According to MACE-MPA-0 (machine-learned potential), Sn₆GaBi [P4/mmm] has a C11 of 48.18 GPa, a C12 of 49.24 GPa, a C13 of 47.02 GPa, a C33 of 52.99 GPa, a C44 of 12.85 GPa and a highest phonon frequency at q = 0 for the cell used in the calculation of 95.33 cm^-1.
At the DFT (PBEsol) level, SrCu₂Se₂ [P-3m1] (remark: doubtful: the cell is unstable against strain in DFT) shows a C11 of 119.1 GPa, a C12 of 45.94 GPa, a C13 of 42.15 GPa, a C33 of 121.7 GPa and a C44 of -31.01 GPa.
According to PET-OMAD-S (machine-learned potential), Sc₃Sn₂Si₃ [P-62m] has a C11 of 70.17 GPa, a C12 of 122.8 GPa, a C13 of 47.95 GPa, a C33 of 139.2 GPa, a C44 of 47.83 GPa and a highest phonon frequency at q = 0 for the cell used in the calculation of 327.5 cm^-1.
According to DFT (PBEsol), Rb₂ScAgF₆ [R-3] (remark: doubtful: the cell is unstable against strain in DFT) has a C11 of 49.18 GPa, a C12 of 66.64 GPa, a C13 of 39.06 GPa, a C33 of 55.17 GPa and a C44 of 4.33 GPa.
According to EAM (force field), WPtAu [P4/nmm] (remark: doubtful: it relaxed to a cell whose proportions differ from the given one's by over 8%) has a C11 of 205.8 GPa, a C12 of 119.5 GPa, a C13 of 163.7 GPa, a C33 of 164.8 GPa and a C44 of 54.19 GPa.
At the MACE-MPA-0 (machine-learned potential) level, Sc₂CoSi₂ [P4/mbm] (remark: doubtful: the cell is unstable against strain in DFT) shows a C11 of -1129 GPa, a C12 of 1373 GPa, a C13 of 87.03 GPa, a C33 of 198.7 GPa and a C44 of 84.31 GPa.
According to DFT (PBEsol), Y₃NiSn₅ [P-62m] (remark: doubtful: the cell is unstable against strain in DFT) has a C11 of 41.08 GPa, a C12 of 121.9 GPa, a C13 of 44.51 GPa, a C33 of 121.5 GPa and a C44 of 20.33 GPa.
According to DFT (PBEsol), Fr₂PtH₂ [I4/mmm] has a C11 of 29.82 GPa, a C12 of 15.00 GPa, a C13 of 5.77 GPa, a C33 of 27.29 GPa and a C44 of -0.99 GPa.
According to PET-MAD-S 1.6 (machine-learned potential), ordered Zr₀.₅Hf₀.₅Pd [Cmmm] has a C11 of 121.4 GPa, a C12 of 128.8 GPa, a C13 of 123.9 GPa, a C33 of 183.2 GPa and a C44 of 35.57 GPa.
At the MACE-MPA-0 (machine-learned potential) level, Hf₃Au₅ [P4/mmm] shows a C11 of 152.4 GPa, a C12 of 160.2 GPa, a C13 of 125.8 GPa, a C33 of 223.5 GPa and a C44 of 54.31 GPa.
According to hybrid DFT (HSE06), NiAg7Al8 [Pm-3m] (remark: doubtful: the cell is unstable against strain in DFT) has a C11 of 37.92 GPa, a C12 of 115.4 GPa and a C44 of 19.44 GPa.
According to PET-MAD-S 1.6 (machine-learned potential), Ti₃Nb₂ [I4/mmm] has a C11 of 102.7 GPa, a C12 of 133.4 GPa, a C13 of 88.81 GPa, a C33 of 153.1 GPa and a C44 of 13.22 GPa.
At the PET-MAD-S 1.6 (machine-learned potential) level, Au₃SnSb₂ [I4/mmm] shows a C11 of 96.06 GPa, a C12 of 98.22 GPa, a C13 of 51.98 GPa, a C33 of 111.1 GPa and a C44 of -4.51 GPa.
According to DFT (PBEsol), Mg2IrSi2 [P4/mbm] (remark: doubtful: the cell is unstable against strain in DFT) has a C11 of 188.0 GPa, a C12 of 220.0 GPa, a C13 of 39.21 GPa, a C33 of 183.4 GPa and a C44 of 26.25 GPa.
According to MEAM (force field), Mn₅Fe₂Ni₃ [P4/mmm] has a C11 of 129.7 GPa, a C12 of 184.9 GPa, a C13 of 140.3 GPa, a C33 of 192.2 GPa and a C44 of 97.20 GPa.
At the PET-OMat-S (machine-learned potential) level, Au₂Zn₂In [I4/mmm] shows a C11 of 62.48 GPa, a C12 of 67.08 GPa, a C13 of 61.71 GPa, a C33 of 151.0 GPa and a C44 of 6.21 GPa.